compound & case & theory & remark & nuclear quadrupole coupling constant C_Q of ¹⁷O [MHz] \\
\hline
a-InGaZnO$_4$ obtained at a quenching rate of 270 K ps⁻¹ & O atom (bonded to 3 In and 1 Zn; 3.30 Å from the defect) at interstitial H (charge -1; as a hydroxyl; nearest metals Zn at 2.3 Å, In at 2.5 Å, In at 2.6 Å, In at 2.7 Å and In at 2.9 Å) & LAK on r2SCAN geometries & such values missed their lab check; a learned potential made the glass; metals trap two of the electrons, and in HSE06 such forms are almost never as stable as charge +1 & -2.41 \\